formula, space group, theory, result
In₉Sn₄S₁₇ (indium tin sulfide), Pbam, r2SCAN, nearest neighbours (In–S) 2.53 Å; nearest neighbours (Sn–S) 2.70 Å
EuFeOsP₂ (europium iron osmium phosphide), I4̄m2, r2SCAN, nearest neighbours (Fe–P) 2.30 Å; nearest neighbours (Os–P) 2.30 Å; nearest neighbours (Eu–P) 3.18 Å
NbRh5Pt6, Immm, r2SCAN, nearest neighbours (Rh–Pt) 2.70 Å; nearest neighbours (Rh–Rh) 2.70 Å; nearest neighbours (Nb–Rh) 2.71 Å; nearest neighbours (Pt–Pt) 2.73 Å
Mg-Nb-Co-Bi compound MgNb₂Co₃Bi₃, Cc, r2SCAN, nearest neighbours (Nb–Co) 2.48 Å; nearest neighbours (Co–Bi) 2.57 Å; nearest neighbours (Mg–Co) 2.70 Å
Li3Mn2CrO6, C2/m, r2SCAN+U, nearest neighbours (Mn–O) 1.89 Å; nearest neighbours (Cr–O) 1.96 Å; nearest neighbours (Li–O) 2.02 Å
Tl₃PbCd₂F₉ (thallium lead cadmium fluoride), P3̄m1, r2SCAN, nearest neighbours (Cd–F) 2.17 Å; nearest neighbours (Pb–F) 2.41 Å; nearest neighbours (Tl–F) 2.84 Å
ScCuZn2, Cmcm, r2SCAN, nearest neighbours (Cu–Zn) 2.46 Å; nearest neighbours (Sc–Cu) 2.65 Å
Y3Pd4Zn2, C2/m, r2SCAN, nearest neighbours (Pd–Zn) 2.51 Å; nearest neighbours (Y–Pd) 2.91 Å
Hf-Mo-Al compound HfMoAl₆, P4/mmm, r2SCAN, nearest neighbours (Al–Al) 2.72 Å; nearest neighbours (Hf–Al) 2.72 Å; nearest neighbours (Mo–Al) 2.72 Å
Hg₃Se₂S, Cmc2₁, r2SCAN+rVV10, nearest neighbours (Hg–S) 2.55 Å; nearest neighbours (Hg–Se) 2.66 Å
NaLiNpO₄ (sodium lithium neptunium oxide), Imma, r2SCAN+U, nearest neighbours (Np–O) 1.88 Å; nearest neighbours (Li–O) 2.04 Å; nearest neighbours (Na–O) 2.24 Å
CsTlAg₂I₄ (cesium thallium silver iodide), I222, r2SCAN+rVV10, nearest neighbours (Ag–I) 2.65 Å; nearest neighbours (Tl–I) 3.47 Å; nearest neighbours (Cs–I) 3.73 Å
Ca-Pd-Ga compound Ca₂Pd₃Ga, R3̄m, r2SCAN, nearest neighbours (Pd–Ga) 2.62 Å; nearest neighbours (Ca–Pd) 3.00 Å
Mg-Zn-Ga compound MgZn₂Ga₃, Cmmm, r2SCAN, nearest neighbours (Zn–Ga) 2.78 Å; nearest neighbours (Mg–Ga) 2.85 Å
C₁₀H₈B₂N₄F₄, C2/m, r2SCAN+rVV10, nearest neighbours (C–H) 1.08 Å; nearest neighbours (C–N) 1.32 Å; nearest neighbours (B–F) 1.39 Å
Sc-Ag-Ga compound Sc₃Ag₂Ga₄, C2/m, r2SCAN, nearest neighbours (Ga–Ga) 2.53 Å; nearest neighbours (Ag–Ga) 2.56 Å; nearest neighbours (Sc–Ga) 2.90 Å
Au2ZrAl, Fm-3m, r2SCAN, nearest neighbours (Au–Al) 2.86 Å; nearest neighbours (Au–Zr) 2.86 Å
CeHS, P63/mmc, r2SCAN, nearest neighbours (Ce–H) 2.30 Å; nearest neighbours (Ce–S) 2.98 Å
Cu₅Zn₄Te₃O₁₈, C2/c, r2SCAN+U, nearest neighbours (Cu–O) 1.91 Å; nearest neighbours (Te–O) 1.91 Å; nearest neighbours (Zn–O) 1.91 Å
HfNbB₄ (hafnium niobium boride), P6/mmm, r2SCAN, nearest neighbours (B–B) 1.80 Å; nearest neighbours (Nb–B) 2.45 Å; nearest neighbours (Hf–B) 2.50 Å
Hf-Mn-Co compound HfMnCo, Imma, r2SCAN, nearest neighbours (Co–Co) 2.48 Å; nearest neighbours (Mn–Co) 2.48 Å; nearest neighbours (Hf–Co) 2.83 Å
Cs2AuBr4, P4/mmm, r2SCAN+rVV10, nearest neighbours (Au–Br) 2.58 Å; nearest neighbours (Cs–Br) 3.64 Å
Na₂FeIrO₆ (sodium iron iridium oxide), Cm, r2SCAN+U, nearest neighbours (Ir–O) 1.88 Å; nearest neighbours (Fe–O) 1.95 Å; nearest neighbours (Na–O) 2.29 Å
CsRbAuCl (cesium rubidium gold chloride), R3m, r2SCAN+rVV10, nearest neighbours (Rb–Cl) 3.29 Å; nearest neighbours (Rb–Au) 3.44 Å; nearest neighbours (Cs–Cl) 3.45 Å